DFT results

r2SCAN gives InSSc₃ (Pnma) a formation energy of -1.13 eV per atom.
Measurements on C2Eu (phase not stated) find a formation enthalpy of -15 kcal/mol (298 K). r2SCAN gives C₂Eu (I4/mmm) a formation energy of -0.19 eV per atom.
r2SCAN+rVV10 gives C₂NbTa (R3̄m) a formation energy of -0.70 eV per atom.
In experiments on S2Zr (P-3m1), the formation enthalpy is -135.3 kcal/mol (298 K). r2SCAN gives S₂Zr (Fd3̄m) a formation energy of -1.78 eV per atom.
B3LYP predicts that Ba₇O₃₂VW₈ (P1) has a formation energy of -2.83 eV per atom.
r2SCAN gives La2MgIrO6 (P21/c) a formation energy of -2.77 eV per atom.
r2SCAN predicts that Ag₄F₅Na (I4/m) has a formation energy of -1.51 eV per atom.
r2SCAN gives Ge₃IrLa (I4mm) a formation energy of -0.77 eV per atom.